{"compound": "Cd₂MnTe₃", "space_group": "#186", "method": "SOGGA", "remark": "not the ground state", "hole mass (harmonic mean over directions) [m_e]": 0.190, "largest spin moment on one atom [μB]": 4.256}
{"compound": "Li3TaTe4", "space_group": "P-43m", "method": "mBJ", "hole mass (harmonic mean over directions) [m_e]": 1.393}
{"compound": "LaSH", "space_group": "#187", "method": "r2SCAN", "hole mass (harmonic mean over directions) [m_e]": 0.469}
{"compound": "Ga₃AlBP₅", "space_group": "#160", "method": "PBEsol", "hole mass (harmonic mean over directions) [m_e]": 0.251}
{"compound": "CuAu-ordered AgInSe2", "space_group": "P-4m2", "method": "r²SCAN+D3(BJ)-ATM", "remark": "doubtful: the gap is so narrow that the bands may be inverted", "hole mass (harmonic mean over directions) [m_e]": 0.104}
{"compound": "ZnPbHg₂SeTe₃", "space_group": "#25", "method": "r2SCAN", "remark": "doubtful: the gap is so narrow that the bands may be inverted", "hole mass (harmonic mean over directions) [m_e]": 0.543}
{"compound": "NaAlSe₂", "space_group": "#5", "method": "r2SCAN", "hole mass (harmonic mean over directions) [m_e]": 1.590}
{"compound": "FrRb₂I₂Br", "space_group": "#8", "method": "HLE16", "remark": "doubtful", "hole mass (harmonic mean over directions) [m_e]": 4.165}